Computed values

ScRe2O6 (P21/c) by r²SCAN → mean Bader basin volume V_Bader of Sc 8.6 Å³, mean Bader basin volume V_Bader of Re 10.2 Å³, mean Bader basin volume V_Bader of O 11.9 Å³
K2NaNpO4 (P2/m, no. 10) by r2SCAN+U → number of electrons in occupied 2p states per O atom 4.8, oxygen 2p band centre (filled states only, valence band top at zero) -2.85 eV
InSbSe4 (P2/m, no. 10) by r2SCAN+rVV10 → bare plasma frequency ω_pl 0.89 eV, root-mean-square Fermi velocity 2.75 ×10⁵ m/s, interconnect figure of merit ρλ 186 ×10⁻¹⁶ Ω m², minimum plasma frequency 0.73 eV, highest plasma frequency ω_p in any direction 1.05 eV, ρ × λ (best axis) 123 ×10⁻¹⁶ Ω m²
CoPPt (F-43m, no. 216) by r²SCAN → partial DOS of Co 3d states at E_F per eV and Co atom 0.44, partial DOS of Pt 5d states at E_F per eV and Pt atom 0.20, partial DOS of P 3p states at E_F per eV and P atom 0.21
Ca2S3Sc (P-3m1, no. 164) by r²SCAN → absorptive part of the interband relative permittivity at 3 eV 0.75, absorptive part of the interband relative permittivity at 5 eV 5.7
Mn7O20Sr7 (P2/m, no. 10) by r2SCAN+U → average QTAIM charge of Sr 1.62 e, average QTAIM charge of Mn 1.94 e, average QTAIM charge of O -1.24 e
Au10BiLa (Pmmm, no. 47) by r²SCAN → average QTAIM charge of La 1.83 e, average QTAIM charge of Au -0.24 e, average QTAIM charge of Bi 0.59 e
Co2FeGa4 (I4/mmm, no. 139) by r²SCAN → electric field gradient V_zz at Fe -1.20 ×10²¹ V/m², EFG asymmetry parameter η at the Fe site 0.00, electric field gradient V_zz at Co -3.06 ×10²¹ V/m², EFG asymmetry parameter η at the Co site 0.54, unsigned quadrupole coupling constant (QCC) of Co 31.1 MHz, highest Co NQR frequency 6.46 MHz
CsNaPaS3 (P21/m) by r2SCAN+rVV10 → CBM effective mass 9.90 m0
AgCu3F9 (P21, no. 4) by r2SCAN+U → volume 12 A^3/atom
B6Ir8Y3 (Fmmm, no. 69) by r²SCAN → real part of the dielectric constant at a wavelength of 633 nm 6.3, ε_2 at 633 nm 25
F7InSn (P21/c, no. 14) by r²SCAN → volume 13 A^3/atom
NiFe2(PO4)2 (P21) by r2SCAN+U → electric field gradient V_zz at Ni -1.12 ×10²¹ V/m², EFG asymmetry parameter η at the Ni site 0.53, unsigned quadrupole coupling constant (QCC) of Ni 4.37 MHz, highest Ni NQR frequency 2.29 MHz
Cr2Na2O8Pd (P-1, no. 2) by r²SCAN → closest Cr–O contact distance 1.61 Å, closest Pd–O contact distance 1.97 Å, closest Na–O contact distance 2.35 Å
CaH6KN3 (P21/c, no. 14) by r²SCAN → band gap pressure coefficient 236 meV/GPa, computed derivative of the band gap with respect to ln V -3.59 eV, computed dE_g^dir/d ln V -3.64 eV, bulk modulus B 15.2 GPa
W2MoMn3B4 (Amm2) by r²SCAN → magnetization M 0.0 μB/atom